DFT results

| Formula | Space group | Case | Method | Remark | Result |
|---|---|---|---|---|---|
| Hf₂ZrSiC₄ | P3m1 | indium substitutional on silicon (In_{Si}), 1 in every 4 substituted | MS1 | - | net magnetic moment of the simulation cell (spin only) 0.994 Bohr magnetons; max. atomic spin moment ms 0.160 Bohr magnetons |
| BaH₅O₃Cl | P4/nmm | yttrium substitutional on barium (Y_{Ba}), 1 in every 4 substituted | rVV10 | doubtful | net magnetic moment of the simulation cell (spin only) 0.374 Bohr magnetons; max. atomic spin moment ms 0.146 Bohr magnetons |
| ramsdellite-type titania | - | silver substitutional on titanium (Ag_{Ti}), 1 in every 8 substituted | r²SCAN+rVV10 | - | net magnetic moment of the simulation cell (spin only) 1 Bohr magnetons; max. atomic spin moment ms 0.329 Bohr magnetons |
| SiS2 | P21/c | Zn substituting for Si, 1 in 12 | r²SCAN+rVV10 | - | net magnetic moment of the simulation cell (spin only) 2 Bohr magnetons; max. atomic spin moment ms 0.232 Bohr magnetons |
| K2AsHF6 | P1 | neutral F vacancy (site 4 of 6), 30-atom cell | r²SCAN | - | net magnetic moment of the simulation cell (spin only) 1 Bohr magnetons; max. atomic spin moment ms 0.158 Bohr magnetons |
| In₄Ga₂P₅As | Pm | neutral missing gallium atom (V_{Ga}) (next to 4 P), supercell of 24 atoms | r²SCAN | doubtful: the moment doesn't fit the electron count, so bands are partly filled on this k-mesh | net magnetic moment of the simulation cell (spin only) 1.37 Bohr magnetons; max. atomic spin moment ms 0.370 Bohr magnetons |
| Y₂CI₂ | P-3m1 | neutral missing carbon atom (V_{C}), supercell of 45 atoms | r²SCAN+D3(BJ) | doubtful | net magnetic moment of the simulation cell (spin only) 0.499 Bohr magnetons; max. atomic spin moment ms 0.015 Bohr magnetons |
| W3Se2Te4 | P-6m2 | Br substituting for Se, 1 in 8 | r²SCAN+rVV10 | doubtful | net magnetic moment of the simulation cell (spin only) 0.125 Bohr magnetons; max. atomic spin moment ms 0.043 Bohr magnetons |
| antiperovskite Ba₃SnO | - | hydrogen substitutional on oxygen (H_{O}), 1 in every 8 substituted | AM05 | doubtful | net magnetic moment of the simulation cell (spin only) 0.005 Bohr magnetons; max. atomic spin moment ms 0.000 Bohr magnetons |
| LiLuC₂O₆ | R-3 | titanium substitutional on lutetium (Ti_{Lu}), 1 in every 4 substituted | PBEsol+U | - | net magnetic moment of the simulation cell (spin only) 1 Bohr magnetons; max. atomic spin moment ms 0.940 Bohr magnetons |
| Ga₄Al₄P₇As | R3m | neutral missing gallium atom (V_{Ga}) (site 3 of 4), supercell of 48 atoms | LDA | doubtful | net magnetic moment of the simulation cell (spin only) 0.996 Bohr magnetons |
| Ag3Cu3P2S8 | P1 | Pb substituting for Ag (site 3 of 3), 1 in 6 | r²SCAN | - | net magnetic moment of the simulation cell (spin only) 1 Bohr magnetons; max. atomic spin moment ms 0.206 Bohr magnetons |
| CuInAl₄O₈ | F-43m | neutral fluorine interstitial defect (Fᵢ), supercell of 28 atoms | r²SCAN+D4 | - | net magnetic moment of the simulation cell (spin only) 1 Bohr magnetons; max. atomic spin moment ms 0.571 Bohr magnetons |
| chalcopyrite AGS | - | bismuth substitutional on silver (Bi_{Ag}), with 25% bismuth | LDA | doubtful: the moment doesn't fit the electron count, so bands are partly filled on this k-mesh | net magnetic moment of the simulation cell (spin only) 0.512 Bohr magnetons; max. atomic spin moment ms 0.356 Bohr magnetons |
| Sc₂VPt₉ | P4/mmm | neutral platinum-on-scandium antisite defect (Pt_{Sc}), supercell of 24 atoms | GGA-PBEsol | doubtful | net magnetic moment of the simulation cell (spin only) 0.319 Bohr magnetons; max. atomic spin moment ms 0.517 Bohr magnetons |
| Sc3InAl3N7 | Cm | Pb substituting for Sc (site 3 of 3), 1 in 9 | TASK | - | net magnetic moment of the simulation cell (spin only) 1 Bohr magnetons; max. atomic spin moment ms 0.232 Bohr magnetons |